First-principles data

C2H12F6N2Si (methylammonium hexafluorosilicate) [C2/c] | BEEF-vdW | cell volume per atom 9.9 Å³/atom